crystal  symmetry  case  method  remark  result
otherwise H-covered Si(110)  -  band of the Si-H stretch of SiH2 bonded to Cl and Si (2 modes per cell) at the reacting site before the step SiH2Cl* → SiH* + HCl(g) (at two bonded surface atoms (Si-SiH2Cl and Si-H)), 1.3 nm² cell  rev-vdW-DF2  -  harmonic wavenumber (intensity-weighted mean) 2156 cm-1
α-Al₂O₃  R3̄c, no. 167  H–vacancy defect pair (Hᵢ–V_O), charge -3, C1 symmetry, local vibrational mode: the 3rd highest of 3, a bend or wag of H across its bonds to Al and Al  r2SCAN meta-GGA  -  harmonic wavenumber 1002 cm-1
α-cristobalite SiO2(101) with 2.4 OSiMe3 and 2.4 OH per nm²  -  band of the O-H stretch of weakly hydrogen-bonded OH bonded to Si (one mode per cell), 1.6 nm² cell  DFT (PBEsol)  such values missed their lab check in r2SCAN+rVV10; one of several forms of this termination  harmonic wavenumber 3683 cm-1
(0001) face of beta-Si₃N₄ carrying 6.0 NH₂ sites and 6.0 NH sites per nm²  -  band of the rock of NH2 bonded to Si (2 modes per cell) at the reacting site before the step N-H* + SiMe3Cl → N-SiMe2Cl* + CH4, 1.5 nm² cell  DFT (PBEsol)  such values missed their lab check in r2SCAN+rVV10; less sure, as it couples to atoms that were held  harmonic wavenumber (intensity-weighted mean) 872 cm-1